Simulation summary

At the DFT (PBEsol) level, substitutional manganese on the cobalt site (MnCo) in Co1 Pd5 [R32] (1 in 4) shows an electronic DOS in a window of about ±0.4 eV centered on the Fermi energy of 1.363 states/eV per atom, a spin polarisation in the vicinity of the Fermi level of -35.97 %, a total spin magnetic moment of the cell of 16.86 μ_B and a largest on-site spin moment of 3.939 μ_B. At the MS-PBEl level, the (100) surface of ZrAl2Si [I4/mmm] (5.7 Å film) shows a surface energy of 1.69 J/m^2. At the DFT (LDA) level, substitutional nickel on the cobalt site (NiCo) in Heusler MnCo2Sn (1 in 16) (remark: doubtful: it includes the strain energy of another functional's geometry) shows an energy of substitution of 0.11 eV. At the r2SCAN+D3(BJ) level, the (010) surface plane of Li3 O4 Os1 [C2/m] (7.2 Å film) (remark: not the ground state; doubtful: it includes the strain energy of another functional's geometry) shows a surface energy of 1.41 J/m^2. At the HISS level, the (001) surface of Au4Cu4Ge [I4/mmm] (5.7 Å film) (remark: doubtful: it includes the strain energy of another functional's geometry) shows a surface energy of 1.01 J/m^2. According to hybrid DFT (HSE06), Cu3 Sb1 Se4 [P-43m] has an electronic DOS in a window of about ±0.4 eV centered on the Fermi energy of 0.144 states/eV per atom. At the DFT (PBEsol) level, a neutral Se vacancy in Rb2Mn3Se4 [Ibam] (36-atom cell) (remark: not the ground state) shows a theoretical HOMO-LUMO energy gap ΔEHL of 0.000 eV. According to DFT (PBEsol), a neutral missing tellurium atom (VTe) in Hf4 S2 Se5 Te1 [Pm] (48-atom cell) has a largest on-site spin moment of 0.000 μ_B. According to DFT (r2SCAN), Hf1 Mg3 N6 Ti2 [C2/m] has an average volume per atom of 10.3 Å³/atom. According to HLE17, Al1 Co1 Nb2 Ru1 [C2/c] has an electronic DOS in a window of about ±0.4 eV centered on the Fermi energy of 0.937 states/eV per atom. According to DFT (LDA), the (010) surface plane of Al2 Cu4 Ni1 [Cm] (5.4 Å film) has a workfunction of 4.64 eV. At the DFT (PBEsol) level, Ru2 Si1 Ti1 [Fm-3m] shows a bulk modulus of 267 GPa. At the DFT (r2SCAN) level, the (100) surface plane of F3 H1 Mg1 Rb2 [Immm] (8.1 Å film) shows a surface energy of 0.39 J/m^2. According to TM, Hf6Al2N [Fm-3m] has an electronic DOS in a window of about ±0.2 eV centered on the Fermi energy of 0.917 states/eV per atom. At the WC level, the (100) surface plane of Hf1 O8 Si1 Ti2 [Imm2] (9.6 Å film) shows a theoretical E_gap of 1.18 eV. According to DFT (PBEsol), Li substituting for Mg in MgW2O6 [Pmn21] (1 in 4) has an electronic DOS in a window of about ±0.4 eV centered on the Fermi energy of 0.294 states/eV per atom. According to DFT (r2SCAN), substitutional iridium on the platinum site (IrPt) (site 1 of 3) in Ge3 Hf1 Pt4 Sr2 [C222] (1 in 12) has a unit-cell edge length a of 5.997 Å, a b-axis length of 6.121 Å, a c of 10.97 Å, a mean dopant–neighbour distance over the 4 closest atoms of 2.523 Å and a change in average atomic volume of -0.756 %. At the vdW-DF-cx level, the (110) surface of Mo2RhNi [Pmmm] (4.4 Å film) shows a workfunction of 4.72 eV. According to DFT (r2SCAN), substitutional lithium on the palladium site (LiPd) (4-fold site) in Ba2 Pd3 Sb4 Y1 [C222] (1 in 9) has an electronic DOS in a window of about ±0.4 eV centered on the Fermi energy of 0.289 states/eV per atom. According to SevenNet-0 (machine-learned potential), Br substituting for Se (site 4 of 4) in AlSe [P63mc] (1 in 24) (remark: doubtful: it includes the strain energy of another functional's geometry) has an energy of substitution of -0.07 eV. At the DFT (r2SCAN) level, Au1 Hg1 S1 [C2/m] shows a formation energy per atom of -0.18 eV per atom. According to hybrid DFT (HSE06), the neutral helium interstitial (He_{i}) in stillwellite-type strontium borophosphate (24-atom cell, from the pure elements) has a ΔEf of 0.95 eV. According to DFT (PBEsol), a thin (11-20)-oriented layer of Cd1 In1 Sb1 Se1 (about 9 Å thick (on the ordered crystal's own axes)) has a unit-cell edge length a of 7.687 Å, a b-axis length of 7.766 Å, an average nearest-neighbour interatomic distance of 2.666 Å and an out-of-plane distance between the outermost atoms of 7.754 Å. According to HISS, Pd2 Sc1 Y1 [Fm-3m] has an electronic DOS in a window of about ±0.4 eV centered on the Fermi energy of 0.488 states/eV per atom.